Relaxed structures from a DFT study of one H2 molecule in amorphous Na2Si2O5

They can include metastable forms, forms that only their symmetry keeps from distorting, and reference structures, such as a clean host or a free molecule. Many lattices were held, and may come from another functional. Learned potentials proposed many of the starting structures, and made any amorphous part.

A cell of the film with one added H2 (2 H, 24 Na, 60 O and 24 Si atoms), relaxed in r2SCAN+rVV10:
110
Lattice="12.013 0.8759 -0.0353 0.8504 10.7735 -0.0115 -0.0292 -0.0181 11.2346" pbc="T T T"
O 8.957 8.131 0.061
O 1.01 2.995 0.213
Na 8.201 1.311 0.25
O 3.189 8.365 0.274
O 11.368 6.929 0.437
Na 2.983 1.567 0.545
O 7.555 10.338 0.508
Na 4.409 6.269 0.608
O 5.045 10.186 0.718
Na 7.644 5.838 0.762
O 7.332 3.394 0.886
Na 1.333 7.154 1.205
Si 8.33 9.09 1.181
Si 4.018 9.198 1.418
Si 0.93 3.137 1.786
O 9.594 5.546 1.848
O 4.935 4.011 1.94
Si 10.981 6.279 1.947
O 2.851 5.662 2.032
O 9.474 9.881 2.013
O 7.438 8.057 2.074
Si 6.427 3.263 2.212
O 12.017 2.769 2.33
O 12.251 5.356 2.346
O 4.843 8.089 2.28
O 2.97 10.048 2.317
O 6.013 1.632 2.392
O 2.452 3.031 2.451
Si 3.492 4.374 2.73
O 9.989 1.131 2.873
O 11.055 7.59 2.914
O 0.936 8.516 3.031
Si 6.219 8.341 3.171
Si 9.861 10.7 3.345
O 6.347 9.951 3.369
Si 11.274 1.947 3.483
O 7.114 3.791 3.555
Si 2.098 9.559 3.626
Si 6.073 0.651 3.659
Na 8.764 5.304 3.928
Si 11.808 8.592 3.936
O 8.526 11.275 4.09
O 0.356 0.067 4.185
O 3.71 4.472 4.321
O 10.646 9.725 4.371
Na 2.64 6.566 4.495
O 6.283 7.45 4.469
Na 2.759 2.237 4.646
O 10.599 2.881 4.631
O 3.017 8.946 4.741
O 5.152 1.221 4.84
Na 5.85 5.138 4.786
Na 8.222 2.585 5.243
O 10.596 5.496 5.235
O 12.515 8.044 5.207
Si 11.237 4.107 5.549
O 0.874 2.981 5.638
Na 4.655 8.219 6.192
Si 5.065 1.657 6.415
Na 1.622 8.777 6.45
O 6.243 2.784 6.507
Na 7.419 7.341 6.476
O 7.57 5.029 6.58
H 10.009 7.022 6.627
Na 9.983 9.949 6.739
O 3.625 2.17 6.754
Na 3.372 4.395 6.782
Na 0.44 5.682 6.782
O 2.908 6.748 6.859
O 8.934 1.473 7.121
O 11.123 3.737 7.174
H 9.864 7.432 7.25
O 6.31 11.137 7.308
Si 0.839 2.716 7.356
Na 11.079 1.316 7.537
Si 6.769 3.988 7.469
O 8.09 9.175 7.696
O 11.97 9.884 7.831
O 1.059 1.268 7.941
O 1.458 4.011 8.02
Na 9.45 4.974 7.969
O 5.694 7.17 7.966
O 5.419 4.538 8.231
Si 2.721 7.001 8.403
Si 7.318 10.386 8.355
Si 8.536 1.85 8.618
Na 3.149 0.902 8.654
O 7.696 3.322 8.651
O 2.963 8.585 8.845
O 1.137 6.766 8.865
Si 5.285 6.031 8.986
O 7.415 0.724 9.141
Si 12.138 8.959 9.09
O 3.635 6.046 9.375
Na 7.43 7.711 9.417
O 10.746 8.276 9.525
O 6.302 9.839 9.564
O 9.666 2.023 9.755
O 9.436 5.96 9.948
Na 12.085 2.166 10.124
Na 1.404 4.689 10.092
Si 2.451 9.253 10.269
Na 5.916 3.429 10.364
O 6.066 5.98 10.382
O 0.857 8.818 10.418
O 2.758 10.773 10.433
O 4.924 1.465 10.612
Si 10.132 7.221 10.589
Si 6.143 10.747 10.927
Na 9.405 3.964 11.171

A cell of the film with one added H2 (2 H, 24 Na, 60 O and 24 Si atoms), relaxed in r2SCAN+rVV10:
110
Lattice="12.013 0.8759 -0.0353 0.8504 10.7735 -0.0115 -0.0292 -0.0181 11.2346" pbc="T T T"
O 8.955 8.104 0.079
O 1.046 3.001 0.212
Na 8.208 1.305 0.256
O 3.154 8.368 0.291
O 11.365 6.894 0.39
O 7.558 10.323 0.488
Na 2.992 1.563 0.556
Na 4.406 6.281 0.626
O 5.049 10.165 0.691
Na 7.625 5.844 0.816
O 7.327 3.402 0.884
Na 1.332 7.13 1.205
Si 8.326 9.082 1.184
Si 4.006 9.211 1.411
Si 0.938 3.144 1.783
O 9.591 5.565 1.86
Si 10.986 6.285 1.916
O 4.936 4.001 1.96
O 9.468 9.891 2.005
O 2.858 5.661 2.053
O 7.425 8.07 2.094
Si 6.434 3.26 2.216
O 12.008 2.779 2.305
O 12.249 5.361 2.336
O 4.823 8.098 2.275
O 2.99 10.095 2.318
O 6.034 1.625 2.384
O 2.448 3.032 2.473
Si 3.494 4.37 2.75
O 9.964 1.17 2.864
O 11.098 7.618 2.853
O 0.967 8.546 3.002
Si 6.19 8.353 3.178
Si 9.863 10.715 3.332
O 6.321 9.964 3.376
Si 11.259 1.978 3.467
O 7.126 3.785 3.558
Si 2.105 9.601 3.618
Si 6.073 0.654 3.66
Si 11.837 8.615 3.893
Na 8.829 5.238 3.954
O 8.524 11.257 4.097
O 0.338 0.096 4.17
O 3.712 4.471 4.341
O 10.689 9.756 4.337
Na 2.675 6.593 4.484
O 6.22 7.466 4.479
O 10.588 2.937 4.603
Na 2.765 2.239 4.666
O 3.014 8.992 4.743
O 5.16 1.255 4.832
Na 5.855 5.138 4.787
H 8.935 7.765 4.862
Na 8.212 2.569 5.249
H 9.436 7.289 5.164
O 12.527 8.041 5.161
O 10.591 5.497 5.412
Si 11.24 4.084 5.606
O 0.874 2.957 5.661
Na 4.638 8.252 6.204
Si 5.074 1.652 6.42
Na 1.609 8.771 6.431
O 6.255 2.774 6.537
Na 7.358 7.339 6.488
O 7.556 5.035 6.584
Na 0.475 5.681 6.739
Na 9.98 9.94 6.701
O 3.637 2.163 6.773
Na 3.378 4.393 6.806
O 2.894 6.755 6.864
O 8.949 1.465 7.112
O 11.135 3.648 7.211
O 6.323 11.105 7.271
Si 0.857 2.676 7.38
Si 6.779 3.987 7.488
Na 11.092 1.297 7.588
O 8.103 9.151 7.687
Na 9.496 5.058 7.846
O 11.964 9.863 7.806
O 1.096 1.232 7.963
O 1.452 3.992 8.027
O 5.671 7.17 7.982
O 5.431 4.532 8.259
Si 7.328 10.368 8.332
Si 2.714 7.002 8.411
Si 8.545 1.839 8.609
Na 3.175 0.891 8.688
O 7.723 3.323 8.658
O 1.129 6.762 8.871
O 2.958 8.582 8.86
Si 5.277 6.029 9.005
O 7.41 0.719 9.116
Si 12.125 8.954 9.077
O 3.623 6.037 9.379
Na 7.432 7.703 9.419
O 10.726 8.284 9.51
O 6.304 9.831 9.54
O 9.669 1.987 9.755
O 9.416 5.972 9.888
Na 1.397 4.687 10.084
Na 12.082 2.167 10.162
Si 2.43 9.254 10.277
Na 5.91 3.421 10.369
O 6.056 5.989 10.403
O 0.833 8.827 10.403
O 2.747 10.77 10.456
O 4.924 1.452 10.599
Si 10.119 7.214 10.559
Si 6.148 10.733 10.906
Na 9.331 3.977 11.058

A cell of the film with one added H2 (2 H, 24 Na, 60 O and 24 Si atoms), relaxed in r2SCAN+rVV10:
110
Lattice="12.013 0.8759 -0.0353 0.8504 10.7735 -0.0115 -0.0292 -0.0181 11.2346" pbc="T T T"
Na 8.333 1.329 0.005
H 10.305 3.969 0.099
O 1.152 2.999 0.183
Na 7.998 5.319 0.225
O 3.212 8.361 0.322
O 11.235 6.919 0.369
O 7.594 10.503 0.504
Na 3 1.53 0.624
Na 4.532 6.218 0.711
O 5.116 10.133 0.731
O 7.266 3.196 0.908
Si 8.368 9.216 1.113
Na 1.303 7.164 1.202
Si 4.078 9.172 1.451
Si 0.93 3.158 1.735
Si 10.912 6.341 1.91
O 4.888 4.022 1.971
O 9.479 5.696 2.01
O 7.492 8.185 1.997
O 9.543 9.962 1.952
O 2.825 5.688 2.062
O 11.994 2.769 2.237
Si 6.318 3.185 2.212
Na 9.15 3.531 2.249
O 12.15 5.342 2.238
O 4.891 8.048 2.314
O 3.064 10.078 2.345
O 5.789 1.608 2.45
O 2.395 3.066 2.516
Si 3.443 4.396 2.767
O 11.161 7.664 2.833
O 9.989 1.213 2.897
O 0.983 8.608 3.037
Si 6.313 8.297 3.139
Si 9.855 10.75 3.317
Si 11.329 1.989 3.469
O 7.153 3.719 3.485
O 6.324 9.887 3.479
Si 2.163 9.616 3.641
Si 6 0.614 3.691
Si 11.844 8.66 3.904
O 8.488 11.314 4.008
Na 8.552 5.815 4.102
O 0.422 0.148 4.184
O 10.652 9.77 4.329
O 3.694 4.493 4.351
O 6.515 7.315 4.364
O 10.596 3.021 4.499
Na 2.666 6.615 4.529
Na 2.735 2.251 4.686
Na 5.846 5.07 4.739
O 3.063 9.003 4.77
O 5.085 1.164 4.883
Na 8.208 2.618 5.216
O 12.523 8.099 5.186
O 10.526 5.604 5.278
Si 11.188 4.206 5.509
O 0.825 3.065 5.595
Na 4.691 8.34 6.304
Na 1.671 8.785 6.445
Si 5.014 1.608 6.451
O 6.244 2.681 6.512
O 7.545 4.954 6.504
Na 7.405 7.259 6.539
Na 12.349 6.632 6.749
O 3.604 2.2 6.788
Na 3.328 4.425 6.771
Na 10.019 9.858 6.754
O 8.914 1.382 6.944
O 2.96 6.803 6.853
O 11.061 3.729 7.102
Si 0.776 2.757 7.313
O 6.189 11.053 7.328
Si 6.773 3.916 7.427
Na 11.074 1.312 7.524
O 8.046 9.127 7.628
O 12.056 9.908 7.802
O 1.035 1.319 7.903
O 1.37 4.064 7.977
Na 9.423 4.894 8.024
O 5.7 7.106 7.995
O 5.434 4.463 8.204
Si 7.281 10.326 8.315
Si 2.769 7.007 8.404
Si 8.555 1.754 8.452
O 7.757 3.255 8.568
Na 3.095 1.01 8.727
O 1.184 6.784 8.849
O 3.04 8.571 8.896
O 7.385 0.702 9.017
Si 5.291 5.941 8.987
Si 12.203 8.988 9.064
O 3.638 5.979 9.345
O 10.795 8.318 9.431
O 9.752 1.796 9.511
Na 7.386 7.677 9.462
O 6.352 9.786 9.593
O 9.276 6.169 9.782
Na 12.071 2.2 10.118
Na 1.502 4.686 10.052
Na 5.935 3.323 10.306
Si 2.492 9.248 10.305
O 6.066 5.837 10.38
O 0.898 8.806 10.424
O 4.841 1.433 10.546
Si 10.075 7.327 10.478
O 2.768 10.775 10.461
H 9.97 3.415 10.896
Si 6.153 10.753 10.91
O 8.957 8.316 11.175

A cell of the film with one added H2 (2 H, 24 Na, 60 O and 24 Si atoms), relaxed in r2SCAN+rVV10:
110
Lattice="12.013 0.8759 -0.0353 0.8504 10.7735 -0.0115 -0.0292 -0.0181 11.2346" pbc="T T T"
O 8.973 8.074 0.095
Na 8.152 1.322 0.219
O 0.941 2.998 0.223
O 3.176 8.382 0.281
O 11.395 6.891 0.421
Na 2.999 1.609 0.495
O 7.576 10.284 0.499
Na 4.391 6.275 0.578
O 5.049 10.187 0.711
Na 7.634 5.839 0.809
O 7.341 3.413 0.884
Na 1.336 7.166 1.216
Si 8.35 9.056 1.201
Si 4.017 9.211 1.422
Si 0.914 3.125 1.796
O 4.937 4 1.939
O 9.6 5.548 1.854
Si 10.993 6.269 1.942
O 2.852 5.662 2.025
O 9.487 9.867 2.024
O 7.446 8.043 2.104
Si 6.436 3.265 2.207
O 12.024 2.748 2.349
O 4.841 8.092 2.272
O 2.976 10.062 2.332
O 6.05 1.626 2.384
O 2.45 3.028 2.43
O 12.245 5.34 2.383
Si 3.49 4.371 2.718
O 9.981 1.133 2.916
O 11.075 7.592 2.894
O 0.935 8.535 3.035
Si 6.208 8.342 3.176
O 6.334 9.955 3.361
Si 9.86 10.687 3.361
Si 11.268 1.955 3.51
O 7.119 3.799 3.55
Si 2.097 9.574 3.638
Si 6.075 0.648 3.654
Si 11.816 8.589 3.931
Na 8.8 5.285 3.96
O 8.52 11.249 4.105
O 0.349 0.073 4.217
O 3.701 4.467 4.312
O 10.647 9.707 4.382
Na 2.653 6.568 4.492
O 6.252 7.46 4.481
Na 2.738 2.246 4.64
O 10.592 2.932 4.626
O 3.016 8.953 4.749
O 5.152 1.235 4.825
Na 5.845 5.141 4.771
Na 8.207 2.571 5.222
O 12.53 8.028 5.192
O 10.548 5.516 5.403
Si 11.22 4.116 5.6
O 0.861 3.01 5.658
Na 4.65 8.223 6.198
Si 5.061 1.662 6.404
Na 1.62 8.767 6.45
O 6.242 2.783 6.51
Na 7.404 7.352 6.465
O 7.557 5.039 6.553
O 3.619 2.175 6.74
Na 9.983 9.95 6.742
Na 3.362 4.403 6.766
Na 0.433 5.69 6.781
O 2.901 6.75 6.872
O 8.948 1.476 7.098
O 11.126 3.675 7.208
O 6.297 11.13 7.288
Si 0.841 2.704 7.371
Si 6.773 3.997 7.457
Na 11.092 1.31 7.554
O 8.089 9.171 7.682
O 11.969 9.876 7.822
O 1.091 1.256 7.938
Na 9.475 5.043 7.857
O 1.43 4.015 8.042
O 5.707 7.19 7.967
O 5.431 4.556 8.225
Si 7.315 10.387 8.335
Si 2.724 7.009 8.417
Na 3.165 0.82 8.611
Si 8.543 1.854 8.594
O 7.714 3.332 8.63
O 2.962 8.599 8.847
O 1.14 6.777 8.889
Si 5.3 6.047 8.984
O 7.415 0.729 9.105
Si 12.14 8.973 9.096
H 3.009 3.275 9.353
O 3.655 6.073 9.383
Na 7.445 7.723 9.426
O 10.749 8.298 9.547
O 6.3 9.85 9.552
O 9.665 2.006 9.741
H 3.507 3.025 9.858
O 9.485 5.955 9.893
Na 12.083 2.163 10.13
Na 1.203 4.718 10.117
Si 2.453 9.271 10.272
Na 5.94 3.464 10.359
O 6.087 5.992 10.379
O 0.854 8.853 10.413
O 2.773 10.788 10.431
Si 10.151 7.206 10.581
O 5.019 1.47 10.666
Si 6.169 10.732 10.937
Na 9.399 3.972 11.116

A cell of the film with one added H2 (2 H, 24 Na, 60 O and 24 Si atoms), relaxed in r2SCAN+rVV10:
110
Lattice="12.013 0.8759 -0.0353 0.8504 10.7735 -0.0115 -0.0292 -0.0181 11.2346" pbc="T T T"
Na 8.177 1.259 0.146
O 9.044 8.117 0.133
O 0.773 2.866 0.165
Na 2.963 1.665 0.333
O 3.094 8.472 0.262
Na 4.361 6.474 0.446
O 11.425 6.856 0.376
O 7.546 10.253 0.408
O 5.016 10.22 0.689
O 7.468 3.324 0.842
Na 7.714 5.767 0.755
Na 0.815 7.747 1.029
O 2.898 5.04 1.114
Si 8.325 9.079 1.193
Si 3.961 9.273 1.413
Si 0.842 3.001 1.734
O 4.99 3.617 1.751
O 9.649 5.576 1.889
Si 11.071 6.245 1.915
Si 6.536 3.122 2.139
O 7.396 8.068 2.071
O 9.411 9.923 2.067
H 2.391 6.433 2.203
O 4.779 8.112 2.222
O 11.873 2.706 2.335
O 2.392 2.787 2.325
Si 3.495 4.123 2.281
O 12.299 5.275 2.348
O 2.928 10.111 2.339
O 6.295 1.465 2.363
H 2.256 7.087 2.576
O 11.229 7.618 2.793
Si 6.148 8.324 3.142
O 0.817 8.742 3.104
O 9.913 1.112 3.156
O 6.252 9.927 3.407
O 7.107 3.765 3.488
Si 9.799 10.627 3.473
Si 11.223 1.988 3.6
Si 6.081 0.585 3.684
Si 2.076 9.672 3.683
O 3.623 4.623 3.801
Si 11.832 8.588 3.939
Na 8.77 5.275 3.958
O 0.382 0.194 4.314
O 8.464 11.111 4.277
O 6.187 7.404 4.421
O 10.563 9.564 4.428
Na 2.682 2.564 4.635
Na 5.727 5.08 4.629
Na 2.702 6.5 4.63
O 10.603 3.034 4.683
O 3.002 8.98 4.746
O 5.13 1.314 4.751
Na 8.204 2.566 5.191
O 0.577 7.105 5.186
O 10.465 5.609 5.488
Si 11.18 4.228 5.673
O 0.829 3.227 5.768
Na 4.683 8.269 6.192
Si 5.038 1.693 6.343
Na 7.406 7.315 6.393
Na 1.631 8.709 6.424
O 6.257 2.76 6.512
O 7.534 5.029 6.506
O 3.627 2.285 6.685
Na 9.909 9.936 6.713
Na 0.461 5.693 6.823
O 2.924 6.719 6.879
O 8.961 1.45 7.034
O 6.2 11.121 7.206
Na 11.117 1.276 7.304
O 11.078 3.731 7.267
Na 3.378 4.371 7.333
Si 6.801 3.981 7.443
Si 0.785 2.765 7.455
O 8.011 9.173 7.61
O 11.935 9.835 7.722
O 1.059 1.262 7.844
Na 9.431 5.117 7.868
O 5.745 7.177 7.937
O 1.386 3.991 8.257
O 5.492 4.537 8.28
Si 7.24 10.394 8.258
Si 2.753 7.026 8.416
Na 3.148 0.85 8.504
Si 8.553 1.821 8.531
O 7.786 3.331 8.579
O 3.004 8.617 8.811
O 1.173 6.819 8.889
O 7.358 0.737 8.997
Si 5.359 6.059 8.982
Si 12.131 8.985 9.026
O 3.699 6.072 9.347
Na 7.476 7.769 9.415
O 10.766 8.296 9.537
O 6.234 9.859 9.486
O 9.653 1.903 9.701
O 9.415 5.985 9.913
Na 11.999 2.086 10.013
Si 2.458 9.334 10.196
O 0.835 8.964 10.296
O 2.789 10.846 10.319
Na 1.527 4.718 10.407
O 6.119 6.051 10.389
Na 5.883 3.484 10.458
O 4.979 1.471 10.579
Si 10.16 7.202 10.577
Si 6.128 10.737 10.879
Na 9.518 3.9 11.06

A cell of the film with one added H2 (2 H, 24 Na, 60 O and 24 Si atoms), relaxed in r2SCAN+rVV10:
110
Lattice="12.013 0.8759 -0.0353 0.8504 10.7735 -0.0115 -0.0292 -0.0181 11.2346" pbc="T T T"
O 8.951 8.169 0.11
Na 8.162 1.357 0.256
O 0.874 3.036 0.26
O 3.135 8.433 0.301
O 11.352 6.943 0.437
Na 2.952 1.643 0.542
O 7.533 10.371 0.514
Na 4.364 6.35 0.585
O 5.017 10.227 0.727
Na 7.593 5.885 0.823
O 7.299 3.445 0.904
Na 1.305 7.207 1.224
Si 8.308 9.14 1.214
Si 3.976 9.262 1.44
Si 0.868 3.182 1.833
O 9.559 5.601 1.876
O 4.906 4.046 1.972
O 2.827 5.71 2.027
Si 10.95 6.327 1.96
O 9.438 9.954 2.045
O 7.404 8.119 2.107
Si 6.402 3.306 2.234
O 4.8 8.145 2.295
O 2.936 10.119 2.347
O 6.001 1.672 2.413
O 11.984 2.818 2.417
O 12.209 5.408 2.406
O 2.411 3.087 2.454
Si 3.457 4.426 2.74
O 11.025 7.654 2.906
O 9.938 1.204 2.969
O 0.897 8.59 3.048
Si 6.172 8.398 3.192
O 6.286 10.008 3.398
Si 9.816 10.751 3.395
Si 11.233 2.01 3.568
O 7.092 3.837 3.575
Si 6.028 0.701 3.689
Si 2.062 9.623 3.654
Si 11.777 8.644 3.944
Na 8.782 5.31 3.988
O 8.473 11.303 4.143
O 0.314 0.115 4.252
O 3.663 4.531 4.333
O 10.608 9.76 4.401
Na 2.629 6.628 4.507
O 6.231 7.505 4.489
Na 2.712 2.331 4.689
O 10.569 2.971 4.704
Na 5.816 5.192 4.79
O 2.987 8.997 4.757
O 5.107 1.297 4.857
O 12.492 8.074 5.2
Na 8.176 2.621 5.258
O 10.513 5.559 5.458
O 0.836 3.075 5.719
Si 11.194 4.165 5.67
Na 4.631 8.286 6.209
Si 5.03 1.709 6.442
Na 7.398 7.401 6.476
Na 1.582 8.814 6.454
O 6.219 2.821 6.551
O 7.527 5.081 6.581
O 3.599 2.238 6.794
Na 3.35 4.47 6.848
Na 0.446 5.722 6.787
Na 9.956 10.004 6.757
O 2.869 6.819 6.886
O 8.925 1.528 7.13
O 5.415 0.391 7.318
O 11.113 3.742 7.282
Si 0.833 2.756 7.434
Si 6.745 4.043 7.491
Na 11.071 1.356 7.569
O 8.073 9.219 7.696
O 11.94 9.925 7.836
Na 9.441 5.114 7.89
O 1.067 1.295 7.976
O 5.701 7.233 7.969
O 1.444 4.051 8.11
O 5.402 4.602 8.261
Si 2.696 7.08 8.432
Si 7.288 10.426 8.352
Si 8.512 1.9 8.624
Na 3.148 0.937 8.695
O 7.688 3.382 8.666
O 1.116 6.829 8.905
O 2.921 8.67 8.867
Si 5.283 6.109 9.001
O 7.376 0.778 9.126
Si 12.108 9.019 9.107
O 3.642 6.159 9.389
Na 7.43 7.766 9.444
O 10.718 8.331 9.545
O 6.282 9.873 9.569
O 9.627 2.045 9.78
O 9.415 6.022 9.931
Na 12.019 2.197 10.171
H 3.419 3.771 10.219
Na 1.14 4.763 10.153
Si 2.408 9.328 10.295
Na 5.897 3.469 10.377
O 6.062 6.058 10.399
O 0.81 8.899 10.432
O 2.72 10.844 10.476
O 4.912 1.495 10.619
Si 10.107 7.269 10.601
Si 6.121 10.776 10.936
H 3.458 3.885 10.956
Na 9.343 4.023 11.124

A cell of the film with one added H2 (2 H, 24 Na, 60 O and 24 Si atoms), relaxed in r2SCAN+rVV10:
110
Lattice="10.5863 -0.2178 0.1913 -0.2059 11.5864 0.1078 0.2022 0.1109 12.012" pbc="T T T"
O 6.317 1.421 0.214
O 4.768 3.459 0.64
Na 1.042 5.842 0.574
O 2.232 0.594 0.854
O 9.825 2.352 0.969
O 7.434 3.623 1.121
Si 9.082 3.724 1.068
Na 3.909 10.85 1.075
Si 4.203 4.944 1.213
O 3.842 8.179 1.304
O 9.168 9.747 1.447
Na 10.342 0.256 1.507
O 2.678 4.795 1.667
Na 2.759 2.52 1.776
O 5.248 5.402 2.304
O 8.695 7.252 2.294
H 7.277 1.369 2.424
O 9.414 4.604 2.466
O 1.609 7.86 2.717
Si 8.804 8.882 2.701
Si 3.225 8.235 2.822
Na 6.099 3.467 3.037
H 7.347 1.182 3.146
Na 6.112 7.201 3.072
O 3.208 9.862 3.102
Si 9.019 5.968 3.234
O 7.4 9.193 3.479
O 4.02 2.829 3.651
Na 3.559 5.164 3.933
O 4.012 7.455 3.936
Si 0.546 7.964 3.942
O 10.002 8.894 3.866
O 7.715 5.781 4.188
O 10.331 6.313 4.156
O 5.379 10.592 4.32
O 3.274 0.364 4.467
Si 3.782 10.503 4.491
Na 10.511 3.62 4.721
Si 6.85 10.049 4.805
Si 3.845 1.843 4.857
O 7.8 11.372 4.925
O 6.884 3.517 5.146
O 9.94 1.613 5.421
O 1.165 8.224 5.389
Si 7.606 4.943 5.607
O 5.231 1.537 5.689
O 3.377 9.627 5.772
Si 8.85 0.617 5.989
O 2.748 2.371 5.952
Na 4.714 7.784 6.14
O 6.77 9.13 6.099
O 1.333 4.557 6.202
Na 1.141 0.582 6.254
Si 6.417 2.427 6.275
O 8.979 4.695 6.295
O 4.008 4.693 6.36
Na 9.734 9.215 6.444
O 6.423 5.73 6.487
Na 0.134 6.306 6.639
Si 2.106 8.956 6.614
Si 2.63 3.831 6.683
O 7.621 1.506 6.81
O 9.131 11.158 7.182
O 1.231 10.079 7.303
Si 5.295 4.884 7.378
Na 10.15 3.086 7.461
O 2.697 7.813 7.543
O 5.934 3.354 7.551
Na 7.318 7.602 7.756
O 9.515 7.593 7.875
Na 7.101 10.666 7.981
O 3.331 0.881 8.332
O 0.737 1.629 8.294
O 2.715 3.474 8.314
O 4.934 5.577 8.734
Si 2.167 1.982 8.815
Na 7.634 2.636 9.018
O 4.817 10.336 9.047
Na 10.365 10.812 9.014
Na 2.656 6.205 9.07
Si 4.215 0.085 9.418
Si 9.783 7.367 9.42
O 0.29 6.258 9.497
Na 1.948 9.061 9.469
O 9.501 3.684 9.555
O 7.052 8.992 9.573
O 5.368 1.123 9.944
Na 4.494 3.543 10.003
O 8.554 6.335 10.04
O 8.016 0.563 10.151
Si 5.709 9.496 10.203
Si 9.633 5.07 10.277
O 10.214 8.64 10.269
O 2.329 2.011 10.463
Na 6.345 6.084 10.455
O 6.651 3.764 10.647
Na 10.031 1.74 10.655
O 3.022 11.147 10.726
O 4.787 8.33 10.806
Si 6.633 0.586 10.907
O 0.407 11.573 11.123
Na 8.653 10.015 11.226
Si 2.057 0.58 11.332
O 2.283 7.66 11.388
O 5.935 10.629 11.429
Si 3.793 7.576 11.85
O 9.784 4.914 11.925
O 4.43 6.058 11.873
Na 0.611 9.285 12.041
Si 6.479 3.191 12.097

A cell of the film with one added H2 (2 H, 24 Na, 60 O and 24 Si atoms), relaxed in r2SCAN+rVV10:
110
Lattice="10.5863 -0.2178 0.1913 -0.2059 11.5864 0.1078 0.2022 0.1109 12.012" pbc="T T T"
O 6.299 1.395 0.242
H 7.204 7.461 0.449
H 6.548 7.816 0.389
Na 1.039 5.822 0.56
O 4.771 3.456 0.656
O 2.229 0.596 0.851
O 9.855 2.355 0.995
Si 9.083 3.712 1.093
Na 3.907 10.858 1.08
O 7.437 3.576 1.165
Si 4.21 4.95 1.217
O 3.829 8.193 1.289
Na 10.366 0.26 1.534
O 9.212 9.749 1.467
O 2.685 4.804 1.67
Na 2.755 2.523 1.778
O 5.258 5.405 2.307
O 8.737 7.255 2.315
O 9.414 4.603 2.486
O 1.607 7.842 2.725
Si 8.834 8.888 2.719
Si 3.219 8.238 2.812
Na 6.077 3.462 3.042
Na 6.122 7.227 3.024
O 3.178 9.864 3.099
Si 9.03 5.968 3.258
O 7.416 9.205 3.467
O 4.011 2.829 3.656
Na 3.572 5.176 3.94
O 4.027 7.468 3.917
O 10.016 8.892 3.9
Si 0.557 7.953 3.961
O 7.713 5.797 4.198
O 10.338 6.303 4.188
O 5.366 10.595 4.274
O 3.264 0.367 4.466
Si 3.772 10.506 4.479
Na 10.511 3.63 4.714
Si 6.845 10.083 4.772
Si 3.833 1.844 4.863
O 7.771 11.427 4.867
O 6.868 3.526 5.145
O 9.935 1.63 5.402
O 1.188 8.209 5.403
Si 7.593 4.95 5.612
O 5.221 1.539 5.693
O 3.386 9.633 5.769
Si 8.837 0.631 5.948
O 2.736 2.373 5.956
Na 4.725 7.79 6.113
O 6.768 9.176 6.076
Na 1.108 0.584 6.246
O 1.327 4.563 6.202
Si 6.409 2.431 6.273
O 8.964 4.695 6.301
O 4.001 4.693 6.367
Na 9.741 9.203 6.442
O 6.411 5.737 6.494
Na 0.124 6.301 6.641
Si 2.12 8.961 6.621
Si 2.62 3.834 6.686
O 7.619 1.511 6.8
O 9.12 11.155 7.127
O 1.231 10.08 7.301
Si 5.288 4.884 7.387
Na 10.134 3.086 7.46
O 5.933 3.355 7.555
O 2.72 7.829 7.557
Na 7.319 7.643 7.727
O 9.513 7.589 7.884
Na 7.087 10.692 7.953
O 3.328 0.896 8.334
O 0.726 1.625 8.291
O 2.698 3.48 8.317
O 4.925 5.56 8.75
Si 2.153 1.986 8.815
Na 7.626 2.619 9.031
O 4.806 10.351 9.032
Na 10.334 10.809 8.997
Na 2.655 6.214 9.076
Si 4.208 0.095 9.417
Si 9.775 7.36 9.431
O 0.28 6.251 9.514
O 7.034 9 9.541
Na 1.941 9.069 9.47
O 9.494 3.678 9.562
O 5.365 1.126 9.954
Na 4.5 3.543 10.014
O 8.546 6.329 10.05
O 8.011 0.564 10.17
Si 5.694 9.498 10.179
Si 9.62 5.062 10.289
O 10.202 8.635 10.278
O 2.311 2.013 10.464
Na 6.346 6.071 10.459
Na 10.03 1.741 10.664
O 6.668 3.745 10.679
O 3.015 11.151 10.723
O 4.758 8.337 10.778
Si 6.624 0.577 10.92
O 0.399 11.569 11.122
Si 2.048 0.58 11.331
Na 8.667 10.032 11.251
O 2.273 7.64 11.382
O 5.923 10.616 11.419
Si 3.785 7.575 11.838
O 9.757 4.904 11.941
O 4.439 6.064 11.876
Na 0.617 9.277 12.044
Si 6.482 3.166 12.126
